Simulation summary

* wurtzite GaN co-doped with Zn (33.3% of cation sites) and Ta (16.7% of cation sites), fully relaxed, single Ga<sub>24</sub>Zn<sub>16</sub>Ta<sub>8</sub>N<sub>48</sub> SQS: r2SCAN+rVV10 mean Born effective charge of N (perpendicular to c) -2.68 e, mean Born effective charge of N (along c) -2.89 e
* Al occupying one Mo lattice site in an a-SiO<sub>2</sub> stack with Mo(110) top and bottom electrodes and excess O at an areal density of 1.8 nm⁻², at interface 1 in the electrode's terminating plane, bound to 6 Mo + 2 O, defect density 8.9×10¹³ per cm²: HSE06 (remark: one site in one model; includes a wider rearrangement of the stack; only its sign was checked against measurements) shift of the electron barrier (positive if the effective work function rises) 0.00 eV
* Cu native-oxide surrogate, Cu<sub>2</sub>O(100) with 5.6 bridging OH per square nanometer, reaction C4H12NOSi* + H* → C4H13NOSi at a full inhibitor layer of bis(dimethylamino)dimethylsilane (bound by SiMe2(NMe2)2 + H* → SiC4H12N* + C2H7N; 1.4 per nm²), lateral cell area: 1.43 nm²: rev-vdW-DF2//r2SCAN+rVV10 (remark: r2SCAN+rVV10 missed its lab check on layers' densities and losses) reaction energy (to the adsorbed products) 1.85 eV
* gaseous InMe(OAc), name: (acetato)(methyl)indium: binary-encounter-Bethe (BEB) theory on Hartree-Fock orbitals with an ωB97M-V threshold (remark: not checked against measurements) total electron-impact ionization cross section at 50 eV 12.3 Å², total electron-impact ionization cross section at 70 eV 13.5 Å², total electron-impact ionization cross section at 100 eV 13.5 Å², total electron-impact ionization cross section at 200 eV 11.3 Å², total electron-impact ionization cross section at 500 eV 6.97 Å², total electron-impact ionization cross section at 1000 eV 4.33 Å²
* P2O5-SiO2 glass with an atomic ratio Si:P of 8:1 (model composition Si<sub>32</sub>P<sub>4</sub>O<sub>74</sub>), one He atom, lowest-energy site in one cell, centered 3.26 Å from the nearest atom of the pristine glass, shortest contact He–O 3.26 Å: PBE0-D3(BJ) on r2SCAN+rVV10 geometries (remark: not checked against measurements; the glass is a bond-switching model) solution energy (from the free gas, negative if bound) -0.05 eV
* wurtzite AlN doped with Y (8.33% of all cation sites), with the dopants restricted to alternating c-planes, no external stress, supercell composition Al<sub>44</sub>Y<sub>4</sub>N<sub>48</sub>: HSE06 (remark: not checked against measurements) lattice constant a 3.166 Å, lattice constant c 5.021 Å
* Ir<sub>3</sub>Si<sub>4</sub> (Pnma): r2SCAN+rVV10//rev-vdW-DF2 harmonic enthalpy of formation at 298 K -0.696 eV/atom
* amorphous In-Ga-Zn oxide (In:Ga:Zn = 3:1:2), O atom (bonded to 1 In and 2 Zn at 1.89 to 2.06 Å), defect-free, quenched sample 1: r2SCAN (remark: such values missed their lab check; a learned potential made the glass) quadrupole coupling C_Q of ¹⁷O 4.50 MHz, field-gradient asymmetry η 0.68
* amorphous InZnO_x (In/Zn = 1/2), O atom (bonded to 3 In and 1 Zn; 3.15 Å from the defect) at interstitial H (charge +1; as a hydroxyl; nearest metals Zn at 2.3 Å, Zn at 2.4 Å, In at 2.4 Å, Zn at 2.4 Å and In at 2.8 Å): LAK on r2SCAN geometries (remark: such values missed their lab check; a learned potential made the glass) quadrupole coupling C_Q of ¹⁷O -2.12 MHz
* aqueous-phase scission of the silicon–oxygen bond in Si(OH)F<sub>2</sub>-OSi(OH)<sub>3</sub> (a molecular model for SiO<sub>2</sub>) by the HF<sub>2</sub>⁻ ion, 3 additional explicit water molecules, 1 M etchant, associative mechanism: ωB97M-V/SMD//B3LYP-D4 (remark: this method missed its lab check) electronic energy of the third intermediate relative to the separated reactants (adduct) -92.8 kJ/mol, electronic energy of the fourth transition state relative to the separated reactants (Si-O breaks) -89.3 kJ/mol, electronic energy of the product complex relative to the separated reactants -108.7 kJ/mol
* amorphous Si<sub>3</sub>N<sub>4</sub> with 4.3 NH<sub>2</sub> and 4.3 NH per 100 Å² of surface, reaction Mo(CO)6 → Mo(CO)5* + CO at a full inhibitor layer of butanal (bound by butanal → C4H8O*; 0.9 per nm²), 1.16 nm² supercell, gas pressure 10 Pa: transition-state theory on ωB97M-V//r2SCAN+rVV10 (remark: not checked against measurements; its edge-sharing tetrahedra may be unusually reactive; one patch of a glass that a learned potential made; the slab has a lower form; with estimated vibrations) log10 of the net rate per site in s⁻¹, ignoring competing reactions (150 °C) -7.6, log10 of the net rate per site in s⁻¹, ignoring competing reactions (250 °C) -6.3, log10 of the net rate per site in s⁻¹, ignoring competing reactions (350 °C) -5.3
* AlHMe2 adsorbed on bare anatase TiO2(101), 0.86 intact molecules per nm²: r2SCAN+rVV10 net Bader charge on the adsorbate 0.24 e, vacuum level shift on adsorption 0.19 eV
* a stack of α-In2Se3 (fourfold side down), α-In2Se3 (fourfold side down) and α-In2Se3 (fourfold side up) (bottom to top) in AbBcA CaAbC BaCcB stacking, sites lettered from the bottom, anions in capitals: HSE06 on r2SCAN+rVV10 geometries (remark: not checked against measurements; rough, as the gap is nearly or fully closed) valence band maximum relative to the vacuum above (at 0.30 of the way from Γ to M) -5.511 eV, share of the valence band maximum on layer 1 from the bottom 0.00 %, share of the valence band maximum on layer 2 from the bottom 46 %, share of the valence band maximum on layer 3 from the bottom 54 %, conduction band minimum relative to the vacuum above (at Γ) -5.370 eV, share of the conduction band minimum on layer 1 from the bottom 93 %
* hydroxylated MgO(111), with 13.1 bridging OH per nm², band of the Mg-O stretch of OH bonded to three Mg (2 modes per cell) at the reacting site after the step O-H* + MoO2Cl2 → O-MoO2Cl* + HCl, lateral cell size 0.9 nm²: PBEsol (remark: not checked against measurements; the product may have lower forms; less sure, as it couples to atoms that were held) infrared intensity (per cell, field normal to the surface) 0.4 km/mol
* CH<sub>3</sub>NC(ads) on CoAl(110) with Al/Co termination: RPBE//rev-vdW-DF2 (remark: the same calculation in rev-vdW-DF2 missed its lab check) formation energy (against CH4(g), NH3(g) and H2(g)) 2.86 eV
* Mo(NH)(PF<sub>3</sub>)<sub>2</sub>(ad) → MoN(PF<sub>3</sub>)<sub>2</sub>(ad) + H(ad) on β-Mo<sub>2</sub>N(001) (Mo/N-terminated): RPBE//rev-vdW-DF2 (remark: this method puts whole depositions too far uphill) reaction energy (each species adsorbed separately) 0.49 eV